First-principles data

| crystal | system | method | remark | adsorbed-product state energy with respect to the isolated reactants [eV] | ΔE_rxn (separated reactants → separated products) [eV] |
|---|---|---|---|---|---|
| amorphous SiO2 surface with an OH density of 4.1 nm⁻² | reaction Ru(tmm)(CO)3 → Ru(tmm)(CO)2* + CO (Ru(tmm)(CO)3 = tricarbonyl(trimethylenemethane)ruthenium) at a full inhibitor layer of butanoic acid (bound by nPrCOOH + OH* → C4H7O2* + H2O; 3.4 per nm²), less one molecule per cell,, 1.45 nm² cell | optB88-vdW//r2SCAN+rVV10 | not checked against measurements; one patch of a glass that a learned potential made; the slab has a lower form | 0.56 | 0.75 |